formula & space group & theory & result \\
\hline
ordered Mg0.5Zn0.5Ti & P4mm, No. 99 & DFT-PBEsol & elastic stiffness coefficient c13 84.73 GPa; elastic stiffness coefficient c33 108.0 GPa; elastic stiffness coefficient c44 80.33 GPa; free-carrier plasma energy averaged over all directions 3.536 eV; basal-plane Drude plasma energy ħω_p 3.667 eV; ωp ∥ c 3.256 eV \\
BeCd3SeTe3 & P3m1 & DFT-PBEsol & elastic stiffness coefficient c13 31.73 GPa; elastic stiffness coefficient c33 93.41 GPa; elastic stiffness coefficient c44 13.81 GPa; Hill-averaged Poisson ratio 0.341; longitudinal wave velocity of the polycrystalline aggregate 3.462 km s⁻¹; S-wave velocity of the polycrystalline material 1.701 km s⁻¹ \\
Sc2HfZn & P4/mmm, No. 123 & DFT-HSE06 & elastic stiffness coefficient c13 61.28 GPa; elastic stiffness coefficient c33 115.0 GPa; elastic stiffness coefficient c44 83.00 GPa; Hill-averaged Poisson ratio 0.220; longitudinal wave velocity of the polycrystalline aggregate 4.840 km s⁻¹; S-wave velocity of the polycrystalline material 2.900 km s⁻¹ \\
InAl2As2Sb & P3m1, No. 156 & DFT-PBEsol & elastic stiffness coefficient c13 32.63 GPa; elastic stiffness coefficient c33 115.1 GPa; elastic stiffness coefficient c44 26.56 GPa; Hill-averaged Poisson ratio 0.280; Vickers hardness HV from an empirical formula 4.625 GPa; longitudinal wave velocity of the polycrystalline aggregate 4.673 km s⁻¹ \\